Calculated properties

ordered Cd0.5Zn0.5Te0.5Se0.5 (R3m, no. 160) | r2SCAN+rVV10 | bulk modulus: 53 GPa
Sr8NiFe6RhO24 (P4/mmm, no. 123) | r²SCAN | bulk modulus: 163 GPa